Calculated properties

V_O with added S near the a-HfO2/a-In2O3 interface, 6.5 Å into the amorphous In2O3 from interface 1
functional: DFT-r2SCAN
remark: one site in one model; a lower structure may be missing; not checked against measurements
binding energy (positive if bound) relative to a free S atom (Fermi level at the VBM of amorphous In2O3): 1.56 eV
binding energy (positive if bound) relative to a free S atom (Fermi level at mid-gap of amorphous In2O3): 2.69 eV
binding energy (positive if bound) relative to a free S atom (Fermi level at the CBM of amorphous In2O3): 3.81 eV